First-principles data

## Cs3Pu2Br9 (cesium plutonium bromide) in P-3m1
r²SCAN+rVV10 results
nearest-neighbour Pu–Br distance: 2.76 Å
nearest-neighbour Cs–Br distance: 3.88 Å

## LaAg2GaSn in P4/nmm
DFT-r2SCAN results
electronic DOS at the Fermi energy: 0.37 per eV per atom

## MnRh5S8 (manganese rhodium sulfide) in F-43m
DFT-r2SCAN results
3d orbital population per Mn atom (occupied states): 5.3
manganese 3d band centre (filled states only, valence band top at zero): -3.01 eV
4d orbital population per Rh atom (occupied states): 7.9
rhodium 4d band centre (filled states only, valence band top at zero): -2.75 eV
3p orbital population per S atom (occupied states): 4.5
sulfur 3p band centre (filled states only, valence band top at zero): -4.12 eV

## LiPdI4O12 in P-1
r²SCAN+rVV10 results
Bader partial charge averaged over Li sites: 0.91 e
Bader partial charge averaged over Pd sites: 1.40 e
Bader partial charge averaged over I sites: 2.71 e
Bader partial charge averaged over O sites: -1.09 e